{"formula": "B2 CoAl", "sg": "Pm-3m", "case": "+2% uniaxial strain along [001]", "xc": "PBEsol", "product of resistivity and electron mean free path along the c direction [10⁻¹⁶ Ω m²]": 12.69, "E_strained − E_unstrained [meV/atom]": 3.231, "uniaxial stress (tension positive) [GPa]": 3.971}
{"formula": "alpha-Mg", "xc": "PBEsol", "product of resistivity and electron mean free path along the c direction [10⁻¹⁶ Ω m²]": 8.736}
{"formula": "TiB2", "sg": "P6/mmm", "case": "on the lattice of ZrB2", "xc": "PBEsol", "product of resistivity and electron mean free path along the c direction [10⁻¹⁶ Ω m²]": 26.68}
{"formula": "AlB2-type HfB2", "case": "at 2.5 GPa", "xc": "r2SCAN", "product of resistivity and electron mean free path along the c direction [10⁻¹⁶ Ω m²]": 23.10}
{"formula": "TaGa3", "sg": "I4/mmm", "xc": "r2SCAN", "product of resistivity and electron mean free path along the c direction [10⁻¹⁶ Ω m²]": 35.56}
{"formula": "WC-type NbN", "xc": "PBEsol", "product of resistivity and electron mean free path along the c direction [10⁻¹⁶ Ω m²]": 74.96}
{"formula": "TiTaCu2", "sg": "P-6m2", "xc": "r2SCAN", "product of resistivity and electron mean free path along the c direction [10⁻¹⁶ Ω m²]": 8.600}
{"formula": "NiAl3", "sg": "P-6m2", "xc": "PBEsol", "product of resistivity and electron mean free path along the c direction [10⁻¹⁶ Ω m²]": 9.888}
{"formula": "RuAl", "sg": "P4/mmm", "case": "on the lattice of RuIr", "xc": "r2SCAN", "product of resistivity and electron mean free path along the c direction [10⁻¹⁶ Ω m²]": 5.773}
{"formula": "B2 PdCu", "sg": "Pm-3m", "case": "-2.4% biaxial strain in the (001) plane", "xc": "PBEsol", "product of resistivity and electron mean free path along the c direction [10⁻¹⁶ Ω m²]": 9.094, "E_strained − E_unstrained [meV/atom]": 3.830, "mean in-plane stress (negative in compression) [GPa]": -1.485}
{"formula": "SrSnGe", "sg": "P-6m2", "xc": "PBEsol", "product of resistivity and electron mean free path along the c direction [10⁻¹⁶ Ω m²]": 27.06}
{"formula": "L12 ScGa3", "sg": "Pm-3m", "case": "-2.25% biaxial strain in the (111) plane, other dimensions held", "xc": "PBEsol", "product of resistivity and electron mean free path along the c direction [10⁻¹⁶ Ω m²]": 9.029, "E_strained − E_unstrained [meV/atom]": 11.02, "mean in-plane stress (negative in compression) [GPa]": -4.862}
{"formula": "ReAl2", "sg": "P63/mmc", "xc": "r2SCAN", "product of resistivity and electron mean free path along the c direction [10⁻¹⁶ Ω m²]": 40.21}
{"formula": "rocksalt ZrC", "case": "+1.5% biaxial strain in the (001) plane", "xc": "PBEsol", "product of resistivity and electron mean free path along the c direction [10⁻¹⁶ Ω m²]": 32.64, "E_strained − E_unstrained [meV/atom]": 9.410, "mean in-plane stress (negative in compression) [GPa]": 7.663}
{"formula": "Zr2Ni", "sg": "I4/mcm", "case": "at 6 GPa", "xc": "PBEsol", "product of resistivity and electron mean free path along the c direction [10⁻¹⁶ Ω m²]": 12.11}
{"formula": "AgCu2Sn", "sg": "P-6m2", "xc": "PBEsol", "product of resistivity and electron mean free path along the c direction [10⁻¹⁶ Ω m²]": 8.013}
{"formula": "TiTa2C3", "sg": "I4/mmm", "xc": "PBEsol", "product of resistivity and electron mean free path along the c direction [10⁻¹⁶ Ω m²]": 8.495}
{"formula": "IrAgCu2", "sg": "P4/mmm", "xc": "PBEsol", "product of resistivity and electron mean free path along the c direction [10⁻¹⁶ Ω m²]": 7.782}
{"formula": "VWCO", "sg": "R3m", "xc": "r2SCAN", "remark": "doubtful", "product of resistivity and electron mean free path along the c direction [10⁻¹⁶ Ω m²]": 98.53}
{"formula": "W2VN3", "sg": "P-6m2", "case": "on the lattice of Nb2VN3", "xc": "PBEsol", "product of resistivity and electron mean free path along the c direction [10⁻¹⁶ Ω m²]": 7.038}
{"formula": "Be", "sg": "P63/mmc", "xc": "LDA", "product of resistivity and electron mean free path along the c direction [10⁻¹⁶ Ω m²]": 25.66}
{"formula": "SrCuP", "sg": "P63/mmc", "xc": "PBEsol", "product of resistivity and electron mean free path along the c direction [10⁻¹⁶ Ω m²]": 213.4}
{"formula": "hcp Zn", "xc": "PBE", "product of resistivity and electron mean free path along the c direction [10⁻¹⁶ Ω m²]": 6.923}
{"formula": "HfV2N3", "sg": "P-3m1", "xc": "PBEsol", "product of resistivity and electron mean free path along the c direction [10⁻¹⁶ Ω m²]": 7.253}
{"formula": "ZrTa2C3", "sg": "P-3m1", "xc": "PBEsol", "product of resistivity and electron mean free path along the c direction [10⁻¹⁶ Ω m²]": 9.707}
{"formula": "NaZnSb", "sg": "P4/nmm", "case": "+1% biaxial strain in the (001) plane", "xc": "PBEsol", "product of resistivity and electron mean free path along the c direction [10⁻¹⁶ Ω m²]": 293.2, "E_strained − E_unstrained [meV/atom]": 1.171, "mean in-plane stress (negative in compression) [GPa]": 0.691}
{"formula": "MgAuSn", "sg": "P63mc", "case": "on the lattice of YAuSn", "xc": "r2SCAN", "product of resistivity and electron mean free path along the c direction [10⁻¹⁶ Ω m²]": 9.628}
{"formula": "LuAuGe", "sg": "P63mc", "case": "+4.5% biaxial strain in the (0001) plane", "xc": "PBEsol", "product of resistivity and electron mean free path along the c direction [10⁻¹⁶ Ω m²]": 98.53, "E_strained − E_unstrained [meV/atom]": 54.91, "mean in-plane stress (negative in compression) [GPa]": 9.297}
{"formula": "hcp La", "sg": "P63/mmc", "xc": "PBEsol", "product of resistivity and electron mean free path along the c direction [10⁻¹⁶ Ω m²]": 7.333}
{"formula": "AuIn2Sn", "sg": "P-6m2", "case": "on the lattice of AuAg2Sn", "xc": "PBEsol", "product of resistivity and electron mean free path along the c direction [10⁻¹⁶ Ω m²]": 7.511}
{"formula": "NbWCN", "sg": "P3m1", "xc": "PBEsol", "product of resistivity and electron mean free path along the c direction [10⁻¹⁶ Ω m²]": 55.10}
{"formula": "Nb2MoN3", "sg": "P-6m2", "xc": "PBEsol", "product of resistivity and electron mean free path along the c direction [10⁻¹⁶ Ω m²]": 16.52}